Q: What does r2SCAN + SOC give for cesium rubidium indium chloride (Cs2RbInCl4) (P2/m)?
A: The band gap E_g including spin-orbit coupling (r2SCAN) is 3.52 eV.

Q: What does r2SCAN + SOC give for C13H13F2NO5 (P-1)?
A: The band gap E_g including spin-orbit coupling (r2SCAN) is 2.44 eV.